Formula  Symmetry  Case  observed  Theory  Remark  Result
ordered Hf1.5Zr0.5Pd  #99  (110) face, 6.9 Å film  -  PBEsol  -  surface energy σ 2.06 J/m2
CuAuRb2Te2  -  (100) surface slab, about 8 Å thick (on the ordered crystal's own axes), with K for the outermost Rb  -  HISS  -  VBM depth below vacuum 4.65 eV
PbGe2Se3  Cmcm  -  -  PET-OMat-S (machine-learned potential)  -  cell volume per atom 25.5 Å^3/atom
Ba2Sr7  P-31m  neutral Ba-on-Sr antisite (next to 2 Ba and 10 Sr), 27-atom cell, Sr-rich  -  PBEsol  -  formation energy -0.09 eV
Ru6V5Mg  -  (001) surface slab, about 13 Å thick ({110} on the underlying cubic axes), with Ni for the outermost Ru  -  r²SCAN  -  net magnetization 0.35 μB/atom
chromium selenide bromide  #156  two-dimensional (2D) nanosheet, 1 layer  -  HSE06  doubtful  VBM depth below vacuum 6.43 eV
SnZn5Y6  #71  neutral V_Y (next to 2 Sn, 6 Y and 6 Zn), 24-atom cell, from the pure elements  -  PBEsol  -  formation energy 2.13 eV
RaBr4  #2  -  -  r²SCANh  -  computed E_gap 2.86 eV
zinc-blende MgSe  F-43m  S substituting for Se, 1 in 27  -  r²SCAN  -  lattice parameter a 5.936 Å; mean dopant–neighbour distance over the 4 closest atoms 2.483 Å; change in cell volume per atom -0.541 %
6H-Ta2SrBa3O9  -  neutral V_Ba (6-fold site), 30-atom cell  -  LDA  doubtful  total spin magnetic moment of the cell 2 Bohr magnetons
Pt8PdAl2  P-1  neutral Pt vacancy (site 4 of 4), 33-atom cell  -  PBEsol  -  average DOS within approximately ±0.4 eV of the Fermi level 0.733 states/eV per atom
CoRh2Sb  #139  (100) face, 7.9 Å film  -  PBEsol  -  net magnetization 0.51 μB/atom
ordered InAs0.4Sb0.6  #8  neutral In_Sb (site 1 of 2), 30-atom cell  -  LDA  -  computed occupied-unoccupied gap 0.000 eV
In2BiTe  Cmcm  (001) surface, 12.3 Å film  -  r²SCAN  -  surface energy σ 0.19 J/m2
ordered MgIn1.5Ga0.5O4  #166  neutral Ga_In, 56-atom cell  -  DSH  -  computed widest DOS gap near the Fermi level EF 5.060 eV; computed occupied-unoccupied gap 5.060 eV
InGaSSe  P3m1  sheet, 4 layers  -  HISS  -  computed Eg^dir 2.096 eV; mh* (harmonic average over directions) 5.407 m_0
GaMg3  #221  (311) face, 11.7 Å film  -  PBEsol  -  work function 3.67 eV
Ca5SrSe6  #12  -  -  HSE06  -  E_f -2.21 eV per atom
SnGeSi4  #156  -  -  HSE06  -  average DOS within approximately ±0.4 eV of the Fermi level 0.037 states/eV per atom
LuSbI6  #5  two-dimensional (2D) nanosheet, 2 layers  -  HISS  -  VBM depth below vacuum 6.89 eV
lanthanum vanadate  #88  (001) face, 11.9 Å film  -  r²SCAN  -  electron affinity 3.72 eV
In3Ga5P2As6  C2  -  -  CAM-B3LYP  -  computed widest DOS gap near the Fermi level EF 3.240 eV; computed occupied-unoccupied gap 3.240 eV
AlGa5P2As4  #156  -  -  r²SCAN  -  computed widest DOS gap near the Fermi level EF 1.133 eV; computed occupied-unoccupied gap 1.133 eV
ZnAl2Se4  I-42m  -  ZnAl2Se4 (I-4): band gap 3.68 eV (single crystal, 10 K, direct, from A exciton series limit, E||c, excitonic reflection spectra)  DD-PBE0  -  computed widest DOS gap near the Fermi level EF 3.116 eV; computed occupied-unoccupied gap 3.116 eV
Ni6GeTe2  #107  -  -  r²SCAN  -  E_f -0.17 eV per atom
Sc3Zr  P-6m2  -  -  TM  doubtful: it includes the strain energy of another functional's geometry  E_f 0.01 eV per atom
LaIr2GeSi  I4mm  neutral Ir-on-Si antisite, 25-atom cell  -  PBEsol  -  average DOS within approximately ±0.4 eV of the Fermi level 0.431 states/eV per atom
InAg3Ba  #107  (100) face, 5.0 Å film  -  HSE06  -  average DOS within approximately ±0.2 eV of the Fermi level 0.508 states/eV per atom
Ga4Mn  #166  Ru_Ga, 1 in 24  -  PBEsol  -  lattice parameter a 7.797 Å; unit cell dimension c 4.772 Å; mean dopant–neighbour distance over the 2 closest atoms 2.461 Å; change in cell volume per atom -0.119 %
LiNbO3-type magnesium titanate  -  Mo_Ti, 1 in 8  -  vdW-DF  -  total spin magnetic moment of the cell 2 Bohr magnetons; max. atomic spin moment ms 1.394 Bohr magnetons
AuLaO3  #11  (100) face, 15.3 Å film  -  SevenNet-l3i5 (machine-learned potential)  -  surface energy σ 0.47 J/m2
Nb6Mo5Mn  Immm  -  -  PBEsol  -  cell volume per atom 15.9 Å^3/atom